DFT results

the aqueous Si(OSiH3)2F-OSiH3 + HCl reaction (Si–O cleavage, SiO2 cluster model) (3 further explicit waters, etchant at 1 mol/L, its parts already together, associative path) was studied in ωB97M-V/SMD//B3LYP-D4 (remark: this method missed its lab check), where its complexation free energy at 25 °C (reactant complex minus separated reactants) equals 22.5 kJ/mol, its free energy of the adduct intermediate relative to the isolated reactants at 25 °C equals 76.4 kJ/mol, its ΔG(TS2, Si–O cleavage + H transfer) vs. separated reactants at 25 °C equals 87.9 kJ/mol and its relative free energy of the product complex (PC) at 25 °C, with the sum of the isolated reactants set to zero equals 77.5 kJ/mol.
Within ωB97M-V/SMD//B3LYP-D4, Si–Si bond cleavage in the silicon cluster model SiH2(SiH3)-SiH3 by aqueous HO2⁻ with the O–O bond left intact (3 further explicit waters, etchant at 1 mol/L, associative path) (remark: this method missed its lab check) is found to have a complexation free energy at 25 °C (reactant complex minus separated reactants) of 23.4 kJ/mol, a ΔG of TS1 for Si-O bond formation at 25 °C with respect to the separate reactants of 28.7 kJ/mol, a relative free energy ΔG of the adduct IM1 at 25 °C (separated reactants taken as zero) of 19.8 kJ/mol, a G(INT2) − G(separated reactants) at 25 °C (bond broken, new group on the center) of 52.9 kJ/mol and a relative free energy of the product complex (PC) at 25 °C, with the sum of the isolated reactants set to zero of -67.2 kJ/mol.
the aqueous cleavage of the Si-Ge bond of SiH2(GeH3)-GeH3 (a cluster model of SiGe) by water (helped by ethylenediamine) (3 further explicit waters, etchant at 1 mol/L, associative path) was studied in ωB97M-V/SMD//B3LYP-D4 (remark: this method missed its lab check), where its complexation free energy at 25 °C (reactant complex minus separated reactants) equals 22.7 kJ/mol, its ΔG of TS1 for Si-O bond formation at 25 °C with respect to the separate reactants equals 69.5 kJ/mol, its relative free energy ΔG of the adduct IM1 at 25 °C (separated reactants taken as zero) equals 44.5 kJ/mol, its G(INT2) − G(separated reactants) at 25 °C (bond broken, new group on the center) equals 35.2 kJ/mol, its free energy of the third activated complex (H transfer) relative to the sum of the individual reactant free energies at 25 °C equals 47.0 kJ/mol and its relative free energy of the product complex (PC) at 25 °C, with the sum of the isolated reactants set to zero equals -32.5 kJ/mol.
the aqueous Ga(OH)2(H2O)-AsH2 + H3PO4 reaction (Ga–As cleavage, GaAs cluster model) (no further explicit waters, etchant at 1 mol/L, a path on which the metal first binds the new group) was studied in r²SCAN-D4/SMD//B3LYP-D4 (remark: this method missed its lab check; includes the metal's uptake of water; the metal may hold too few waters), where its complexation free energy at 25 °C (reactant complex minus separated reactants) equals -41.3 kJ/mol, its ΔG of TS1 for Ga-O bond formation at 25 °C with respect to the separate reactants equals -6.6 kJ/mol, its relative Gibbs energy of intermediate 1 (bond intact, new group other than H2O on the metal center, 25 °C, separated reactants = 0) equals -57.5 kJ/mol, its G(TS2, 3 H transfers) − G(separated reactants) at 25 °C equals 3.4 kJ/mol, its relative Gibbs energy ΔG of INT2 (bond uncleaved, incoming non-water group bound to the metal, 25 °C, separated reactants as zero) equals -29.9 kJ/mol and its relative free energy of the product complex (PC) at 25 °C, with the sum of the isolated reactants set to zero equals -22.5 kJ/mol.
the wet-etch reaction in which aqueous H2F3⁻ breaks the Si-Si bond of silicon modeled as a SiH(SiH3)2-SiH3 cluster (3 further explicit waters, etchant at 1 mol/L, associative path) was studied in r²SCAN-D4/SMD//B3LYP-D4 (remark: this method missed its lab check), where its complexation free energy at 25 °C (reactant complex minus separated reactants) equals 30.7 kJ/mol, its Gibbs free energy of the first transition state (Si-F bond formation and 3 H transfers) relative to the separated reactants at 25 °C equals 70.8 kJ/mol, its free energy of the adduct intermediate relative to the isolated reactants at 25 °C equals 66.5 kJ/mol, its Gibbs energy at 25 °C of the second activated complex (Si–Si bond scission and 2 hydrogen transfers) taking the separated reactants as zero equals 110.4 kJ/mol and its relative free energy of the product complex (PC) at 25 °C, with the sum of the isolated reactants set to zero equals -27.5 kJ/mol.
the aqueous cleavage of the Si-O bond of Si(OH)3-OSi(OH)F2 (a cluster model of SiO2) by HF (3 further explicit waters, etchant at 1 mol/L, associative path) was studied in LC-ωPBE-D3(BJ)/SMD//B3LYP-D4 (remark: this method missed its lab check), where its complexation free energy at 25 °C (reactant complex minus separated reactants) equals 9.7 kJ/mol, its Gibbs free energy of the first transition state (Si-F bond formation and 2 H transfers) relative to the separated reactants at 25 °C equals 39.7 kJ/mol, its free energy of the adduct intermediate relative to the isolated reactants at 25 °C equals 24.6 kJ/mol, its ΔG(TS2, Si–O cleavage + H transfer) vs. separated reactants at 25 °C equals 38.7 kJ/mol and its relative free energy of the product complex (PC) at 25 °C, with the sum of the isolated reactants set to zero equals 5.3 kJ/mol.
Within r²SCAN-D4/SMD//B3LYP-D4, Si nitride Si-N scission by H3PO4 (Si(NH2)2(OH)-NH2 cluster, aqueous phase) (3 further explicit waters, etchant at 1 mol/L, associative path) (remark: this method missed its lab check) is found to have a complexation free energy at 25 °C (reactant complex minus separated reactants) of -23.1 kJ/mol, a Gibbs free energy difference ΔG at 25 °C of transition state 1 (Si-O formation accompanied by H transfer) with respect to the sum of the isolated reactants of -5.1 kJ/mol, a relative free energy ΔG of the adduct IM1 at 25 °C (separated reactants taken as zero) of -84.3 kJ/mol, a Gibbs energy ΔG of the 2nd intermediate (addition complex) relative to the infinitely separated reactants at 25 °C of -84.6 kJ/mol, a free energy of the second transition state (Si–N bond breaking) relative to the isolated reactants at 25 °C of -40.8 kJ/mol and a relative free energy of the product complex (PC) at 25 °C, with the sum of the isolated reactants set to zero of -91.5 kJ/mol.
Within ωB97M-V/C-PCM//B3LYP-D4, the breaking of the Si-N bond by F⁻(aq) in silicon nitride modeled as the cluster SiF3-NH2 (3 further explicit waters, etchant at 1 mol/L, associative path) (remark: this method missed its lab check) is found to have a complexation free energy at 25 °C (reactant complex minus separated reactants) of 37.4 kJ/mol, a relative free energy ΔG of the adduct IM1 at 25 °C (separated reactants taken as zero) of -31.9 kJ/mol, a ΔG(separated reactants → transition state 2) for forming the Si–O bond at 25 °C of 6.3 kJ/mol, a Gibbs energy ΔG of the 2nd intermediate (addition complex) relative to the infinitely separated reactants at 25 °C of 3.7 kJ/mol, a Gibbs free energy of the third intermediate (adduct) relative to the separated reactants at 25 °C of -75.6 kJ/mol and a free energy of the Si–N bond-breaking transition state TS4 relative to the isolated reactants at 25 °C of -44.3 kJ/mol.
the wet-etch reaction in which aqueous NH2O⁻ breaks the Si-Si bond of silicon modeled as a SiH(SiH3)2-SiH3 cluster (3 further explicit waters, etchant at 1 mol/L, associative path) was studied in PBE0-D3(BJ)/SMD//B3LYP-D4 (remark: this method missed its lab check), where its complexation free energy at 25 °C (reactant complex minus separated reactants) equals 30.1 kJ/mol, its ΔG of TS1 for Si-O bond formation at 25 °C with respect to the separate reactants equals 33.6 kJ/mol, its relative free energy ΔG of the adduct IM1 at 25 °C (separated reactants taken as zero) equals 15.4 kJ/mol, its G(INT2) − G(separated reactants) at 25 °C (bond broken, new group on the center) equals 60.8 kJ/mol, its relative Gibbs energy of TS3 at 25 °C (Si-O bond formation and H transfer, separated reactants = 0) equals 82.2 kJ/mol and its relative free energy of the product complex (PC) at 25 °C, with the sum of the isolated reactants set to zero equals -26.2 kJ/mol.
the aqueous cleavage of the Si-Si bond of Si(OH)F2-SiH3 (a cluster model of silicon) by OH⁻ (3 further explicit waters, etchant at 1 mol/L, associative path) was studied in r²SCAN-D4/SMD//B3LYP-D4 (remark: this method missed its lab check), where its complexation free energy at 25 °C (reactant complex minus separated reactants) equals -35.4 kJ/mol, its Gibbs free energy of the first transition state (Si-O bond formation and 2 H transfers) relative to the separated reactants at 25 °C equals 11.3 kJ/mol, its free energy of the adduct intermediate relative to the isolated reactants at 25 °C equals -49.1 kJ/mol, its Gibbs free energy of TS2 (Si–Si cleavage and H transfer) relative to the separated reactants at 25 °C equals 0.6 kJ/mol and its relative free energy of the product complex (PC) at 25 °C, with the sum of the isolated reactants set to zero equals -157.2 kJ/mol.
the NH3-aided reaction of SiF3-N(SiH3)2 (SiN cluster model) with liquid water to break the Si-N bond (3 further explicit waters, etchant at 1 mol/L, associative path) was studied in r²SCAN-D4/SMD//B3LYP-D4 (remark: this method missed its lab check), where its complexation free energy at 25 °C (reactant complex minus separated reactants) equals 30.3 kJ/mol, its relative free energy ΔG of the adduct IM1 at 25 °C (separated reactants taken as zero) equals -3.9 kJ/mol, its Gibbs energy ΔG of the 2nd intermediate (addition complex) relative to the infinitely separated reactants at 25 °C equals -42.7 kJ/mol, its free energy of the third activated complex (H transfer) relative to the sum of the individual reactant free energies at 25 °C equals 3.2 kJ/mol, its Gibbs free energy of the third intermediate (adduct) relative to the separated reactants at 25 °C equals 1.1 kJ/mol and its Gibbs free energy of TS4 (Si–N cleavage and H transfer) relative to the separated reactants at 25 °C equals -3.7 kJ/mol.
Within DLPNO-CCSD(T)/CBS//B3LYP-D4 plus ωB97M-V/SMD solvation, B–N bond cleavage in B(OH)2-NHSiH3 (a cluster model of SiBN) by HF2⁻ in aqueous solution (3 further explicit waters, etchant at 1 mol/L, associative path) (remark: this method missed its lab check) is found to have a complexation free energy at 25 °C (reactant complex minus separated reactants) of 21.3 kJ/mol, a Gibbs free energy difference ΔG at 25 °C of transition state 1 (B-F formation accompanied by H transfer) with respect to the sum of the isolated reactants of 72.9 kJ/mol, a relative free energy ΔG of the adduct IM1 at 25 °C (separated reactants taken as zero) of 44.1 kJ/mol, a G(TS2, 2 H transfers) − G(separated reactants) at 25 °C of 68.3 kJ/mol, a Gibbs energy ΔG of the 2nd intermediate (addition complex) relative to the infinitely separated reactants at 25 °C of 4.1 kJ/mol and a ΔG(separated reactants → B-N cleavage TS3) at 25 °C of 30.6 kJ/mol.